First-principles data

formula, case, method, remark, Δγ_GB (specific resistance change from the clean GB) [fΩ m²], specific resistance [fΩ m²], electron reflection coefficient R (mean) [%], G/A (Landauer) [×10¹⁵ S/m²]
C impurity in a Σ3 [1-10](112) symmetric tilt boundary of FCC Ir, "interstitial impurity, 2.76 impurity atoms per nm²", PBEsol with spin–orbit coupling + Landauer transport, the same calculation in r2SCAN missed its lab check on pure metals' clean boundaries; may not be converged, -0.022, 0.580, 52.4, 0.9038
N solute at the bcc W Σ3 (110) twist boundary, "interstitial impurity, 2.35 impurity atoms per nm²", PBEsol with spin–orbit coupling + Landauer transport, the same calculation in r2SCAN missed its lab check on pure metals' clean boundaries; the functionals differ widely on the added resistance; may not be converged, -0.080, 1.57, 54.0, 0.3449
Mg solute at the bcc Mo Σ17(530)[001] STGB, "on Mo sites, solute coverage 3.46 atoms/nm²", r2SCAN + Landauer transport, this method missed its lab check on pure metals' clean boundaries; may not be converged, 0.23, 1.09, 56.7, 0.5198
Mn-on-Ni substitutional defect at a CsCl-type NiAl Σ5 (210)[001] symmetric tilt CSL boundary, number of solute atoms per unit GB area = 5.45 nm⁻², PBEsol + Landauer transport, the same calculation in r2SCAN missed its lab check on pure metals' clean boundaries; the solute changed the boundary's structure; what a magnetic solute adds depends strongly on the functional; may not be converged, 0.091, 0.874, 47.2, 0.5400